DFT results

DFT (r2SCAN) gives K4Al3Si3O12Cl in P-43n a vibrational free energy F_vib at T = 50 K of 80 meV per atom, a vibrational free energy F_vib at T = 100 K of 78 meV per atom, a vibrational free energy F_vib at T = 200 K of 69 meV per atom, a vibrational free energy F_vib at T = 298 K of 52 meV per atom, a vibrational free energy F_vib at T = 600 K of -33 meV per atom and a vibrational free energy F_vib at T = 1000 K of -199 meV per atom.
DFT (r2SCAN) predicts that ordered BeTe₀.₇₅Se₀.₂₅ in P4̄m2 has a vibrational free energy F_vib at T = 50 K of 53 meV per atom, a vibrational free energy F_vib at T = 100 K of 50 meV per atom, a vibrational free energy F_vib at T = 200 K of 37 meV per atom, a vibrational free energy F_vib at T = 298 K of 15 meV per atom, a vibrational free energy F_vib at T = 600 K of -91 meV per atom and a vibrational free energy F_vib at T = 1000 K of -288 meV per atom.
DFT (r2SCAN) gives intermetallic YbGa₄ in C2/m a vibrational free energy F_vib at T = 50 K of 22 meV per atom, a vibrational free energy F_vib at T = 100 K of 16 meV per atom, a vibrational free energy F_vib at T = 200 K of -11 meV per atom, a vibrational free energy F_vib at T = 298 K of -49 meV per atom, a vibrational free energy F_vib at T = 600 K of -209 meV per atom and a vibrational free energy F_vib at T = 1000 K of -481 meV per atom.
r2SCAN+U gives Bi₂MnF₁₂ (bismuth manganese fluoride) in P1 a vibrational free energy F_vib at T = 50 K of 52 meV per atom, a vibrational free energy F_vib at T = 100 K of 49 meV per atom, a vibrational free energy F_vib at T = 200 K of 35 meV per atom, a vibrational free energy F_vib at T = 298 K of 12 meV per atom, a vibrational free energy F_vib at T = 600 K of -96 meV per atom and a vibrational free energy F_vib at T = 1000 K of -297 meV per atom.
r2SCAN+rVV10 gives GaTe (gallium telluride) in R3̄m a vibrational free energy F_vib at T = 50 K of 24 meV per atom, a vibrational free energy F_vib at T = 100 K of 17 meV per atom, a vibrational free energy F_vib at T = 200 K of -9 meV per atom, a vibrational free energy F_vib at T = 298 K of -46 meV per atom, a vibrational free energy F_vib at T = 600 K of -203 meV per atom and a vibrational free energy F_vib at T = 1000 K of -471 meV per atom.
DFT (r2SCAN) gives CuPt-ordered GaAs₀.₅P₀.₅ a vibrational free energy F_vib at T = 50 K of 40 meV per atom, a vibrational free energy F_vib at T = 100 K of 37 meV per atom, a vibrational free energy F_vib at T = 200 K of 21 meV per atom, a vibrational free energy F_vib at T = 298 K of -4 meV per atom, a vibrational free energy F_vib at T = 600 K of -123 meV per atom and a vibrational free energy F_vib at T = 1000 K of -339 meV per atom.
r2SCAN+rVV10 predicts that Cd₂ZnTe₂Se in Cmc2₁ has a vibrational free energy F_vib at T = 50 K of 20 meV per atom, a vibrational free energy F_vib at T = 100 K of 13 meV per atom, a vibrational free energy F_vib at T = 200 K of -16 meV per atom, a vibrational free energy F_vib at T = 298 K of -56 meV per atom, a vibrational free energy F_vib at T = 600 K of -223 meV per atom and a vibrational free energy F_vib at T = 1000 K of -504 meV per atom.
DFT (r2SCAN) predicts that Y3Si6N11 in P4bm has a vibrational free energy F_vib at T = 50 K of 98 meV per atom, a vibrational free energy F_vib at T = 100 K of 97 meV per atom, a vibrational free energy F_vib at T = 200 K of 91 meV per atom, a vibrational free energy F_vib at T = 298 K of 80 meV per atom, a vibrational free energy F_vib at T = 600 K of 17 meV per atom and a vibrational free energy F_vib at T = 1000 K of -118 meV per atom.
DFT (r2SCAN) predicts that intermetallic MoRu₇ in P6̄m2 has a vibrational free energy F_vib at T = 50 K of 36 meV per atom, a vibrational free energy F_vib at T = 100 K of 34 meV per atom, a vibrational free energy F_vib at T = 200 K of 20 meV per atom, a vibrational free energy F_vib at T = 298 K of -4 meV per atom, a vibrational free energy F_vib at T = 600 K of -122 meV per atom and a vibrational free energy F_vib at T = 1000 K of -337 meV per atom.
r2SCAN+rVV10 predicts that CsSeCN in Pnma has a vibrational free energy F_vib at T = 50 K of 63 meV per atom, a vibrational free energy F_vib at T = 100 K of 56 meV per atom, a vibrational free energy F_vib at T = 200 K of 31 meV per atom, a vibrational free energy F_vib at T = 298 K of -4 meV per atom, a vibrational free energy F_vib at T = 600 K of -147 meV per atom and a vibrational free energy F_vib at T = 1000 K of -392 meV per atom.
DFT (r2SCAN) predicts that anti-bixbyite Mg₃N₂ has a vibrational free energy F_vib at T = 50 K of 73 meV per atom, a vibrational free energy F_vib at T = 100 K of 73 meV per atom, a vibrational free energy F_vib at T = 200 K of 68 meV per atom, a vibrational free energy F_vib at T = 298 K of 56 meV per atom, a vibrational free energy F_vib at T = 600 K of -14 meV per atom and a vibrational free energy F_vib at T = 1000 K of -162 meV per atom.
DFT (r2SCAN) predicts that strontium fluorapatite (Sr₅(PO₄)₃F) has a vibrational free energy F_vib at T = 50 K of 76 meV per atom, a vibrational free energy F_vib at T = 100 K of 74 meV per atom, a vibrational free energy F_vib at T = 200 K of 63 meV per atom, a vibrational free energy F_vib at T = 298 K of 45 meV per atom, a vibrational free energy F_vib at T = 600 K of -46 meV per atom and a vibrational free energy F_vib at T = 1000 K of -219 meV per atom.
r2SCAN+rVV10 predicts that Sr₃TeSe₂ in P3̄m1 has a vibrational free energy F_vib at T = 50 K of 20 meV per atom, a vibrational free energy F_vib at T = 100 K of 14 meV per atom, a vibrational free energy F_vib at T = 200 K of -12 meV per atom, a vibrational free energy F_vib at T = 298 K of -50 meV per atom, a vibrational free energy F_vib at T = 600 K of -211 meV per atom and a vibrational free energy F_vib at T = 1000 K of -485 meV per atom.
DFT (r2SCAN) predicts that ScGe₃ (scandium germanide) in Cmcm has a vibrational free energy F_vib at T = 50 K of 30 meV per atom, a vibrational free energy F_vib at T = 100 K of 26 meV per atom, a vibrational free energy F_vib at T = 200 K of 7 meV per atom, a vibrational free energy F_vib at T = 298 K of -22 meV per atom, a vibrational free energy F_vib at T = 600 K of -157 meV per atom and a vibrational free energy F_vib at T = 1000 K of -394 meV per atom.
DFT (r2SCAN) gives intermetallic Dy₃Ni₆Ga₂ in Im3̄m a vibrational free energy F_vib at T = 50 K of 27 meV per atom, a vibrational free energy F_vib at T = 100 K of 23 meV per atom, a vibrational free energy F_vib at T = 200 K of 3 meV per atom, a vibrational free energy F_vib at T = 298 K of -29 meV per atom, a vibrational free energy F_vib at T = 600 K of -169 meV per atom and a vibrational free energy F_vib at T = 1000 K of -416 meV per atom.
DFT (r2SCAN) predicts that MgZn₂Se₃ (magnesium zinc selenide) in Cc has a vibrational free energy F_vib at T = 50 K of 30 meV per atom, a vibrational free energy F_vib at T = 100 K of 26 meV per atom, a vibrational free energy F_vib at T = 200 K of 5 meV per atom, a vibrational free energy F_vib at T = 298 K of -26 meV per atom, a vibrational free energy F_vib at T = 600 K of -164 meV per atom and a vibrational free energy F_vib at T = 1000 K of -407 meV per atom.
r2SCAN+rVV10 gives In2Se3 in C2/m a vibrational free energy F_vib at T = 50 K of 22 meV per atom, a vibrational free energy F_vib at T = 100 K of 15 meV per atom, a vibrational free energy F_vib at T = 200 K of -11 meV per atom, a vibrational free energy F_vib at T = 298 K of -49 meV per atom, a vibrational free energy F_vib at T = 600 K of -209 meV per atom and a vibrational free energy F_vib at T = 1000 K of -481 meV per atom.
DFT (r2SCAN) predicts that Y2CuP2O in C2/m has a vibrational free energy F_vib at T = 50 K of 43 meV per atom, a vibrational free energy F_vib at T = 100 K of 40 meV per atom, a vibrational free energy F_vib at T = 200 K of 26 meV per atom, a vibrational free energy F_vib at T = 298 K of 3 meV per atom, a vibrational free energy F_vib at T = 600 K of -110 meV per atom and a vibrational free energy F_vib at T = 1000 K of -319 meV per atom.
DFT (r2SCAN) predicts that Na₂S₂O₃ in P2₁/c has a vibrational free energy F_vib at T = 50 K of 70 meV per atom, a vibrational free energy F_vib at T = 100 K of 67 meV per atom, a vibrational free energy F_vib at T = 200 K of 54 meV per atom, a vibrational free energy F_vib at T = 298 K of 33 meV per atom, a vibrational free energy F_vib at T = 600 K of -67 meV per atom and a vibrational free energy F_vib at T = 1000 K of -253 meV per atom.
DFT (r2SCAN) gives Y2Ti2O7 in C2/m a vibrational free energy F_vib at T = 50 K of 67 meV per atom, a vibrational free energy F_vib at T = 100 K of 66 meV per atom, a vibrational free energy F_vib at T = 200 K of 56 meV per atom, a vibrational free energy F_vib at T = 298 K of 40 meV per atom, a vibrational free energy F_vib at T = 600 K of -48 meV per atom and a vibrational free energy F_vib at T = 1000 K of -219 meV per atom.
r2SCAN+U gives Ni₂Sc₂O₇ (nickel scandium oxide) in Fd3̄m a vibrational free energy F_vib at T = 50 K of 79 meV per atom, a vibrational free energy F_vib at T = 100 K of 78 meV per atom, a vibrational free energy F_vib at T = 200 K of 73 meV per atom, a vibrational free energy F_vib at T = 298 K of 61 meV per atom, a vibrational free energy F_vib at T = 600 K of -8 meV per atom and a vibrational free energy F_vib at T = 1000 K of -153 meV per atom.
DFT (r2SCAN) predicts that CaCuGeO4·H2O in P21/c has a vibrational free energy F_vib at T = 50 K of 117 meV per atom, a vibrational free energy F_vib at T = 100 K of 116 meV per atom, a vibrational free energy F_vib at T = 200 K of 109 meV per atom, a vibrational free energy F_vib at T = 298 K of 95 meV per atom, a vibrational free energy F_vib at T = 600 K of 23 meV per atom and a vibrational free energy F_vib at T = 1000 K of -123 meV per atom.
DFT (r2SCAN) gives Ag₆SiO₄(SeO₄) in I4₁/amd a vibrational free energy F_vib at T = 50 K of 57 meV per atom, a vibrational free energy F_vib at T = 100 K of 53 meV per atom, a vibrational free energy F_vib at T = 200 K of 36 meV per atom, a vibrational free energy F_vib at T = 298 K of 11 meV per atom, a vibrational free energy F_vib at T = 600 K of -104 meV per atom and a vibrational free energy F_vib at T = 1000 K of -312 meV per atom.
r2SCAN+U predicts that Mn₂ScInO₆ (manganese scandium indium oxide) in R3 has a vibrational free energy F_vib at T = 50 K of 65 meV per atom, a vibrational free energy F_vib at T = 100 K of 64 meV per atom, a vibrational free energy F_vib at T = 200 K of 56 meV per atom, a vibrational free energy F_vib at T = 298 K of 41 meV per atom, a vibrational free energy F_vib at T = 600 K of -41 meV per atom and a vibrational free energy F_vib at T = 1000 K of -206 meV per atom.